Calculated properties

1. tetragonal Ga2TiZr (space group P4/mmm, No. 123): r²SCAN calculated energy gap 0.00 eV
2. orthorhombic FeSiV (space group Amm2, No. 38): r²SCAN calculated energy gap 0.00 eV
3. monoclinic AlCrO6Y2 (space group P21/c, No. 14): HSE06 calculated energy gap 5.11 eV
4. monoclinic CrCsS4Sn (space group Pm, No. 6): HSE06 calculated energy gap 1.99 eV